Calculated properties

Si₂CN₄ [Aea2, #41], C-site Pb (Pb_C), growth conditions Δμ_Pb = 0 eV and Δμ_C = 0 eV, measured from the elemental solids or gases by r2SCAN with HSE06 band edges (remark: the host itself is unstable; the chemical potentials are unsure; not converged with the cell's size; an unsure finite-size correction; not checked against measurements) => defect formation energy ΔH_D,q (q = -3, E_F = E_V) 16.86 eV
gaseous WF5(NHMe), name: pentafluoro(methylamido)tungsten by binary-encounter-Bethe (BEB) theory on G0W0 levels//ωB97X-D3(BJ) (remark: not checked against measurements) => σ_max (total electron-impact ionization) 14.9 Å², electron energy at the ionization cross section maximum 104 eV
otherwise Cl-covered Si(001)-2×1, reaction Ga(CH3)3(g) → Ga(CH3)2* + CH3* (dissociative adsorption) at the two atoms of one dimer (bare Si and bare Si), 2.36 nm² cell by r2SCAN+rVV10 (remark: not checked against measurements) => adsorption energy E_ads of the reactant (negative = exothermic) -1.25 eV, final-state energy referenced to the separated reactants -3.17 eV
gas-phase oxidative addition Ru(tmm)(CO)2 + H2S → RuH(tmm)(SH)(CO)2, tmm: trimethylenemethane by PW6B95-D3(BJ)//ωB97X-D3(BJ) (remark: the same calculation in ωB97M-V missed its lab check on transition metals' reaction enthalpies; a species has a lower, rearranged form; a species is a high-lying triplet, not what would really form) => ΔH_rxn at 298 K 84.5 kJ/mol
zinc-blende AlN co-doped with 2.08% Ti on the cation sublattice and 2.08% C on the anion sublattice, fully relaxed Al₄₇TiCN₄₇ supercell, one special quasi-random structure by PBEsol (remark: the same calculation in HSE06 missed its lab check) => theoretical E_gap (counting any defect levels) 2.8 eV
aqueous oxidation of the Si-Si bond of SiH2-SiH2 in the ring SiH2(SiH2)4 (a cluster model of amorphous silicon) by H2O2, stepwise oxidation mechanism, 3 additional explicit waters, etchant concentration 1 mol/L by ωB97M-V/C-PCM//B3LYP-D4 (remark: this method missed its lab check; the change with temperature is unreliable) => log10 of the pseudo-first-order Eyring rate constant per bond in s⁻¹ at 80 °C and 1 mol/L etchant -9.4
amorphous In-Ga-O with In:Ga = 1:5, O atom (bonded to 3 Ga; 2.98 Å from the defect) at interstitial H (charge -1; as a hydroxyl; nearest metals Ga at 2.4 Å, Ga at 2.7 Å, In at 2.7 Å, Ga at 2.8 Å and In at 3.2 Å) by r2SCAN (remark: not checked against measurements; a learned potential made the glass; it may ionize in a larger cell; metals trap two of the electrons, and in HSE06 such forms are almost never as stable as charge +1; without the cell's charged background, about 0.2 eV higher per unit of positive charge; with the core hole its sign may differ) => initial-state oxygen 1s core-electron binding energy minus its mean value in the film without defects -0.55 eV, initial-state O 1s core-level binding energy shift relative to the same atom in the defect-free structure -0.85 eV
alpha-quartz SiO2 [P3221], Ga on Si's site next to Ge on Si's site, charge +1, spin 1, about C1 symmetry, nucleus: O with 1 Si at 1.61 Å and 1 Ga at 1.74 Å, 2.82 Å from the atom with the most spin by HSE06 => principal component of A(¹⁷O) with the smallest absolute value 3.62 MHz, principal component of A(¹⁷O) with the second-largest magnitude -3.65 MHz, largest-magnitude principal value of the ¹⁷O hyperfine tensor -10.8 MHz, core correction A_1c to the ¹⁷O Fermi-contact hyperfine coupling 5.75 MHz
third transition state in the aqueous cleavage of the Si-O bond of SiF3-OAl(OH)3⁻ (a cluster model of a silicate of Al) by OH⁻, 3 further explicit waters, etchant at 1 mol/L, associative path; at this point: 2 H transfers by B3LYP-D4/C-PCM (remark: continuum solvation is poor at so high a charge) => d(Si–O) for the bond to the leaving group 1.785 Å, absolute value of the imaginary frequency 879 cm^-1
a Ge dangling bond (backed by three Ge) near the interface of GeO2 on Ge(001), 1.5 Å into the Ge from interface 2, total charge 0, reaction: Ge-H + HF → Ge-F + H2 by HSE06 (remark: one path at one site in one model; the reactants have a lower arrangement; not checked against measurements) => forward barrier height 1.78 eV, energy of reaction (final minus initial state) 0.13 eV
ZnGaInO₄ [P2/m, #10], Ga-site Rh (Rh_Ga), Ga and Zn ordered in rows, charge 0, spin 1, about Cs symmetry, nucleus: O with 2 Zn at 1.96 to 1.97 Å, 1 Rh at 2.02 Å and 1 Ga at 2.08 Å, 2.02 Å from the atom with the most spin by HSE06 => p-orbital spin population in the atom's PAW sphere 0.146 electrons
Ta₂C [P3̄m1, #164], interstitial F (Fᵢ), most stable position, F coordination: 4 Ta by r2SCAN (remark: rough, from a coarse k-mesh) => relaxation volume ΔV_rel 8.3 Å^3
polar orthorhombic HfO₂ [Pca2₁, #29], Hf-site Ti (Ti_Hf), charge -2, spin 1, about C1 symmetry, nucleus: Hf with 7 O at 2.04 to 2.23 Å, 3.88 Å from the atom with the most spin by HSE06 (remark: hardly checked against measurements for such a metal; the electron may be partly the host's own; the isotropic part lacks core polarization) => principal component of A(¹⁷⁷Hf) with the smallest absolute value 1.87 MHz, ¹⁷⁷Hf principal hyperfine coupling constant (middle by magnitude) 1.93 MHz, ¹⁷⁷Hf HFC principal value A_ii (greatest in magnitude) 2.29 MHz
Si-O bond-breaking step in wet etching of low-k SiCOH (modeled by the Si(CH₃)(OH)₂-OSiH₃ cluster) by HF in water, microsolvated by 6 extra waters, 1 mol/L etchant, associative route, not the most favorable path found by ωB97M-V/SMD//B3LYP-D4 (remark: this method missed its lab check) => free energy of activation ΔG_act (25 °C, max. rise from reactants or any prior minimum) 62.3 kJ/mol
SiH₃CH₃ at Ni-terminated Ni₂Si(100) (δ phase, b < a < c axis convention) precovered by 5.7 Cl per nm², surface cell area 1.05 nm² by rev-vdW-DF2 (remark: this method missed its lab check on clean surfaces; it may split as it lands) => adsorption energy relative to that on the clean surface (positive = destabilized) 0.31 eV
bixbyite In₂O₃, Al–Mo complex (Al_In–Mo_In), charge +3, C1 symmetry, local vibrational mode: the 3rd highest of 3 found about its light atoms, mostly of atoms other than the defect's Al, in a phonon gap by HSE06 at r2SCAN's lattice (remark: its lab check passed, but had no case like this; the structure may be metastable in r2SCAN; further local modes may be missing; may lie within the host's longitudinal optical band) => mode frequency (harmonic) 268 cm^-1